## KRhSe₂ [P-3m1]
PET-MAD-S 1.6 (machine-learned potential) results
remark: without LO-TO splitting
highest optical phonon frequency at Γ: 221 cm⁻¹